Simulation summary

compound, space group, case, theory, remark, e²qQ/h of ⁴⁵Sc [MHz]
HfO2, Pca21, "N on O's site next to Sc on Hf's site, charge +1, spin 1/2, on the O site with 3 Hf at a mean 2.10 Å, about C1 symmetry, nucleus: Sc with 6 O at 1.99 to 2.27 Å and 1 N at 2.08 Å, part of the defect, 2.08 Å from the atom with the most spin", PBEsol on HSE06 geometries, not checked against measurements; the electron may be partly the host's own, 24.6